r²SCAN+U run on rhombohedral Ni3MnO6 [#146] finished: G = 108 GPa, Young's modulus (Y) = 276 GPa
DFT-r2SCAN run on AlCr2TiN4 [P3m1] finished: V/N = 10 A^3/atom
r²SCAN+U run on NiHf2O6 [P321] finished: net magnetization = 0.0 Bohr magnetons per atom
DFT-r2SCAN run on alpha-sodium metavanadate finished: net magnetization = 0.0 Bohr magnetons per atom
DFT-r2SCAN run on MgB10H8 [C2/c] finished: compression modulus = 23 GPa
r²SCAN+rVV10 run on cubic MnCoIrSi [#216] finished: net magnetization = 1.2 Bohr magnetons per atom
r²SCAN+U+rVV10 run on trigonal MgGeTeO6 [#150] finished: formation energy from the elements = -1.9 eV/atom
DFT-r2SCAN run on orthorhombic calcium scandate(131) surface [#63] finished: surface energy σ = 1.3 J m-2
DFT-r2SCAN run on tetragonal Mn4N3 [#123] finished: formation energy from the elements = -0.6 eV/atom
r²SCAN+rVV10 run on monoclinic RuAu3P3 [#4] finished: theoretical density = 11.52 g/cc, ΔE vs. competing phases = 68 meV/atom, E_coh = 4.39 eV/atom, total DOS at the Fermi energy = 0.17 per eV per atom
r²SCAN+rVV10 run on Y2Cr2S5 [R-3m] (remark: the magnetic order is undecided) finished: largest local moment = 3.16 μB, spontaneous magnetization = 0.00 T, unsigned degree of spin polarisation at E_F = 0.00 %, magnetic energy difference ΔE = E_other − E_FM (lowest-energy other order) = -1 meV per magnetic atom
r²SCAN+DMFT at 600 K run on tetragonal Ti4O5 [#87], double counting: following, kelvin: 600 finished: share of the density of states projected onto magnetic ions at the poorer gap edge in dynamical mean-field theory (0 if there is no gap or a wide band sets it) = 0.00 %
linear response in PBEsol run on Nb3Pd [Pm-3n] finished: electron-phonon coupling strength = 1.70
r²SCAN+rVV10 run on trigonal iron diselenide [#164] finished: theoretical density = 6.08 g/cc, ΔE vs. competing phases = 90 meV/atom, E_coh = 3.69 eV/atom, total DOS at the Fermi energy = 0.62 per eV per atom [expt.: FeSe2 (ferroselite, Pnnm): density 7.134 g/cm³ (298 K, X-ray cell volume)]
G0W0 with spin-orbit coupling run on orthorhombic PbHfSe3 [#62] finished: calculated energy band gap = 1.8 eV
DFT-r2SCAN run on hexagonal Ni6Si2B(10-10) surface [#189], spin polarization neglected finished: surface energy σ = 2.3 J m-2
DFT-r2SCAN run on tetragonal YCo3Ag3 [#139] finished: theoretical density = 8.45 g/cc, ΔE vs. competing phases = 181 meV/atom, E_coh = 3.81 eV/atom, total DOS at the Fermi energy = 0.74 per eV per atom
the learned potential PET-MAD, at its own relaxed structure and not DFT's run on Zr3C [Pnma] finished: mean atomic volume of the MLFF-optimized structure = 17.97 A^3/atom, formation energy from a machine learning potential at its own optimized geometries = -0.275 eV/atom, ΔE_MLIP vs. competing phases (all phases MLIP-relaxed) = 275 meV/atom
DFT-r2SCAN run on orthorhombic Mn5TeCl9 [#18] finished: largest local moment = 4.44 μB, spontaneous magnetization = 0.00 T, magnetic energy difference ΔE = E_other − E_FM (lowest-energy other order) = -50 meV per magnetic atom
DFT-r2SCAN run on tetragonal SrMo2O6 [#83] finished: net magnetization = 0.0 Bohr magnetons per atom
DFT-r2SCAN run on triclinic Ti2Si5 [#2] finished: calculated energy band gap = 0.0 eV
DFT-r2SCAN run on GaAl3O6 [P-3m1] finished: net magnetization = 0.0 Bohr magnetons per atom
diffusion Monte Carlo on cohesion (with LDA's fixed nodes) run on antifluorite dicalcium silicide finished: E_coh (DMC) = 3.25 eV/atom
DFT-r2SCAN run on orthorhombic Zr4O(221) surface [#64] finished: surface energy σ = 1.8 J m-2